the reaction cyclo[C(CH2CH3)(SiH)CHCHCHCH]* → (EtCp)* + SiH* on Ni/Si-terminated NiSi(010) (axes b < a < c)
functional: optB88-vdW//rev-vdW-DF2
remark: the same calculation in rev-vdW-DF2 missed its lab check
activation energy from the adsorbed reactant: 0.74 eV

amorphous HfO2 with 6.7 OH per nm², reaction O-H* + Hf(MeCp)2Me(OMe) → O-Hf(MeCp)2(OMe)* + CH4 (Hf(MeCp)2Me(OMe) = methoxo(methyl)bis(methylcyclopentadienyl)hafnium) at a full inhibitor layer of aniline (bound by aniline + OH* → C6H6N* + H2O; 4.2 per nm²), 1.19 nm² cell
functional: optB88-vdW//r2SCAN+rVV10
remark: not checked against measurements; a surface atom is drawn up, over an unknown barrier; from a constrained structure, not a true saddle; one patch of a glass that a learned potential made
E_TS relative to the separated reactants: 2.48 eV
barrier height measured from the adsorbed state: 3.49 eV
transition-state energy difference between the inhibited and uninhibited surfaces (inhibited − uninhibited, each at its best site): 3.13 eV

SiCl2 adsorbed on Ru(0001)-(2×2)-O with 0.25 ML O in hcp hollows, molecular adsorbate, areal density 0.99 nm⁻²
functional: vdW-DF2
remark: a bond of the surface opens
shortest bond length between an Si atom of the adsorbate and an Ru atom of the surface: 2.40 Å

monolayer MoS2, after replacing 0.7 S per nm² by 2 O each, reaction S(surface) + O2(g) → 2 O(surface) + 1/2 S2(g), 1.40 nm² cell
functional: rev-vdW-DF2//r2SCAN+rVV10
remark: not checked against measurements
mean ΔE_rxn from zero up to this coverage: -1.10 eV

cubic aluminum (Fm-3m), brittle cleavage parallel to the (310) crystallographic plane, interlayer spacing 0.63 Å at the cleavage plane
functional: r2SCAN+rVV10 on r2SCAN geometries
remark: not checked against measurements
relaxed cleavage energy (sum over both faces, 1×1 cell): 2.69 J m-2
sum of the unrelaxed surface energies of the two cleavage faces (γ_1 + γ_2): 2.74 J m-2
critical stress σ_c for rigid cleavage, estimated at the r²SCAN peak-stress opening: 15.4 GPa

amorphous 1:3:6 indium-gallium-zinc oxide, O atom (bonded to 1 In, 1 Ga and 2 Zn; 3.35 Å from the defect) at interstitial H (charge +1; as a hydroxyl; nearest metals Ga at 2.4 Å, Zn at 2.4 Å, Zn at 2.6 Å, Ga at 3.2 Å and Zn at 3.4 Å)
functional: r2SCAN
remark: such values missed their lab check; a learned potential made the glass
¹⁷O QCC (C_Q): -1.80 MHz
η (EFG): 0.59

gas-phase dissociative ionization e⁻ + allyl → C2H3⁺ + CH2 + 2 e⁻, parent molecule: allyl radical
functional: PBE0-D3(BJ)//ωB97X-D3(BJ)
remark: not checked against measurements
thermodynamic threshold energy at 0 K: 14.04 eV

an isolated pair of neutral Co and Ni atoms, lowest electronic state found, classical scattering by the repulsive part of the potential, by centre-of-mass energy
functional: scalar-relativistic CCSD(T)
remark: not checked against measurements; less sure, as one determinant describes the pair poorly
elastic momentum-transfer cross section Q_m at 100 eV: 3.16 Å²
elastic momentum-transfer cross section Q_m at 300 eV: 1.97 Å²
elastic momentum-transfer cross section Q_m at 1000 eV: 1.06 Å²
elastic momentum-transfer cross section Q_m at 3000 eV: 0.565 Å²